Simulation summary

| Formula | Space group | Method | Remark | Result |
|---|---|---|---|---|
| FeMgNiO6Ru | R3 | r2SCAN+U | - | energy gain ΔE of the spin-spiral (SS) state vs. the lowest collinear state 0.0 meV per magnetic atom; spin-spiral twist rate q 0 ° per nm; deviation from collinearity of the nearest mutually rotated spins in the spin spiral 0.00 degrees; portion of the energy cost of twisting the magnetic order offset by frustrated couplings 10 % |
| PtVSbS6 | P21/m | r2SCAN+rVV10 | - | site magnetic moment (max.) 1.48 μB; μ0M 0.00 T; magnetic energy difference ΔE = E_other − EFM (lowest-energy other order) -97 meV per magnetic atom |
| Co3CuO4 | P4_2/mmc | r2SCAN+U | - | site magnetic moment (max.) 2.43 μB; μ0M 0.00 T; magnetic energy difference ΔE = E_other − EFM (lowest-energy other order) -65 meV per magnetic atom |
| manganese selenite | Pnma | r2SCAN+U+rVV10 | - | magnetic moment per atom 0.00 μB per atom |
| HN5OSi4 | Cm | r2SCAN+rVV10 | - | formation energy per atom -1.47 eV per atom |
| GeHfIn2Te6 | P3 | r2SCAN+rVV10 | without spin-orbit coupling | calculated band gap Eg 0.23 eV |
| Al2O6Ru | Pnma | r²SCAN | - | atomic volume 10.3 Å³ per atom |
| BaMgMnN2 | P4/nmm | r²SCAN | - | atomic volume 16.7 Å³ per atom |
| CrMn2S6Sb | Cm | r2SCAN+U+rVV10 | - | magnetic moment per atom 1.10 μB per atom |
| Zn3TeSe2O4 | P21/c | r2SCAN+rVV10 | - | area-normalized exfoliation energy 33.6 meV/Å^2 |
| Au2O6Ru | P-1 | r²SCAN | - | formation energy per atom -0.40 eV per atom |
| Al9Fe4 | P4/mmm | r²SCAN | - | formation energy per atom -0.12 eV per atom |